First-principles data

## Ca1 K4 Np3 O12 (space group Im$\bar{3}$m, No. 229), at 300 kelvin
DFT-r2SCAN results
third-order force as a percentage of the second-order force for classical thermal displacements: 14
four-phonon percentage of the total scattering rate of heat-carrying phonons: 23
tunnelling contribution as a percentage of thermal conductivity: 32

## Mg1 P2 Zn2 (space group P$\bar{3}$m1, No. 164), electron transport
HSE06 + spin-orbit coupling results
absolute Seebeck coefficient S(T = 300 K) at doping level N = 1e+18 cm⁻³: -466 μV K⁻¹
absolute Seebeck coefficient S(T = 300 K) at doping level N = 1e+19 cm⁻³: -271 μV K⁻¹
absolute Seebeck coefficient S(T = 300 K) at doping level N = 1e+20 cm⁻³: -106 μV K⁻¹
absolute Seebeck coefficient S(T = 300 K) at doping level N = 1e+21 cm⁻³: -40 μV K⁻¹

## Cu(HSeO3)2 (space group P21/c)
DFT-r2SCAN results
formation energy per atom: -0.86 eV per atom

## BiNbO4 (space group Pnna)
DFT-r2SCAN results
dω/dP of the highest-frequency phonon: 3.2 cm-1/GPa
Grüneisen parameter of the highest-frequency mode: 0.33
minimum mode Grüneisen parameter for frequencies at or above 50 cm-1: -3.4
bulk modulus: 89 GPa

## Ni6 O7 (space group P$\bar{1}$, No. 2), at 300 kelvin
r²SCAN+U results
κ$_L$ along a: 10 W/(m·K)
lattice thermal conductivity along the b axis: 10 W/(m·K)
lattice thermal conductivity along the c axis: 8.3 W/(m·K)

## As1 P3 Si2 Zn2 (space group C2, No. 5), at 300 kelvin
DFT-r2SCAN results
lattice thermal conductivity along the a axis within a single 100 nm grain: 6.7 W/(m·K)
lattice thermal conductivity along the b axis within a single 100 nm grain: 6.3 W/(m·K)
lattice thermal conductivity along the c axis within a single 100 nm grain: 6.7 W/(m·K)

## F6 Li1 Ta1 (space group R$\bar{3}$, No. 148)
DFT-r2SCAN results
position of the strongest infrared absorption band: 573 1/cm
integrated IR intensity (strongest peak): 817 km/mol
summed IR intensity ΣI_IR: 2587 km/mol
ω$_{LO}$,max: 674 1/cm

## Mn1 P1 S3 (space group C2/m, No. 12)
r²SCAN+rVV10 results
upper limit of the phonon spectrum: 606 1/cm
maximum longitudinal phonon frequency at the Gamma point: 599 1/cm
mean vibrational frequency: 259 1/cm
Debye temperature from the mean lattice vibrational frequency: 497 K
widest gap in the phonon density of states: 112 1/cm
vibrational zero-point energy: 48.2 meV atom⁻¹

## Al1 B3 O7 Sr1 (space group Cmme, No. 67), at 600 kelvin
DFT-r2SCAN results
phonon frequency below which 50% of the heat is carried for a grain size of 100 nm: 188 1/cm
phonon frequency below which 90% of the heat is carried for a grain size of 100 nm: 669 1/cm

## Ag1 Ba1 Er1 S3 (space group C2/m, No. 12)
DFT-r2SCAN results
remark: without LO-TO splitting
maximum zone-center phonon frequency (no LO-TO splitting): 293 1/cm

## Cu2 O3 (space group Cmmm, No. 65)
DFT-r2SCAN results
vibrational free energy at 50 K: 67 meV atom⁻¹
vibrational free energy at 100 K: 66 meV atom⁻¹
vibrational free energy at 200 K: 58 meV atom⁻¹
vibrational free energy at 298 K: 43 meV atom⁻¹
vibrational free energy at 600 K: -40 meV atom⁻¹
vibrational free energy at 1000 K: -206 meV atom⁻¹

## Mg1 O5 Se2 (space group Pbcn, No. 60)
DFT-r2SCAN results
vibrational free energy at 50 K: 69 meV atom⁻¹
vibrational free energy at 100 K: 67 meV atom⁻¹
vibrational free energy at 200 K: 57 meV atom⁻¹
vibrational free energy at 298 K: 40 meV atom⁻¹
vibrational free energy at 600 K: -48 meV atom⁻¹
vibrational free energy at 1000 K: -220 meV atom⁻¹